Simulation summary

## TiSi₂O₆ with an amorphous structure, one Cl2 molecule, at one cell's bottleneck, in a ring of 7 Si and 7 O atoms, centred 1.69 Å from the nearest atom of the undisturbed glass, closest contact Cl to O 2.75 Å
r2SCAN+rVV10 results
remark: a learned potential made the glass; for the intact gas, which may also react with the glass
distance covered in the barrier-crossing hop: 5.2 angstrom
largest net atomic displacement in the glass network on barrier crossing: 1.2 angstrom
ΔE‡ for that one hop from the shallower to the deeper site (coarser settings): 0.23 eV
single-jump Ea from the more stable side (coarser settings): 1.83 eV

## Na₂Si₂O₅ with an amorphous structure, one He atom, at one cell's bottleneck, in a ring of 1 Na, 5 Si and 6 O atoms, centred 1.51 Å from the nearest atom of the undisturbed glass, closest contact He to Na 2.01 Å
r2SCAN+rVV10 results
remark: a learned potential made the glass; the top is approximate, as no saddle converged
distance covered in the barrier-crossing hop: 5.0 angstrom
largest net atomic displacement in the glass network on barrier crossing: 0.2 angstrom
ΔE‡ for that one hop from the shallower to the deeper site (coarser settings): 0.43 eV
single-jump Ea from the more stable side (coarser settings): 0.60 eV

## Y₂O₃ with an amorphous structure, one H2 molecule, at one cell's bottleneck, in a ring of 3 Y and 3 O atoms, centred 1.68 Å from the nearest atom of the undisturbed glass, closest contact H to O 1.62 Å
r2SCAN+rVV10 results
remark: a learned potential made the glass; bonds of the glass change; for the intact gas, which may also react with the glass; counted from a lower form of the glass; a lower path may be missing
distance covered in the barrier-crossing hop: 4.2 angstrom
largest net atomic displacement in the glass network on barrier crossing: 0.2 angstrom
ΔE‡ for that one hop from the shallower to the deeper site (coarser settings): 1.07 eV
single-jump Ea from the more stable side (coarser settings): 1.60 eV

## amorphous GeSe2, one HCl molecule, at one cell's bottleneck, centred 1.99 Å from the nearest atom of the undisturbed glass, closest contact H to Se 2.02 Å
r2SCAN+rVV10 results
remark: a learned potential made the glass; a lower path may be missing
distance covered in the barrier-crossing hop: 4.2 angstrom
largest net atomic displacement in the glass network on barrier crossing: 1.0 angstrom
ΔE‡ for that one hop from the shallower to the deeper site (coarser settings): 0.11 eV
single-jump Ea from the more stable side (coarser settings): 0.41 eV

## amorphous LaAlO3, one H2 molecule, at one cell's bottleneck, in a ring of 2 Al, 2 La and 4 O atoms, centred 1.79 Å from the nearest atom of the undisturbed glass, closest contact H to O 1.81 Å
r2SCAN+rVV10 results
remark: a learned potential made the glass; for the intact gas, which may also react with the glass
distance covered in the barrier-crossing hop: 6.1 angstrom
largest net atomic displacement in the glass network on barrier crossing: 0.2 angstrom
ΔE‡ for that one hop from the shallower to the deeper site (coarser settings): 0.68 eV
single-jump Ea from the more stable side (coarser settings): 1.25 eV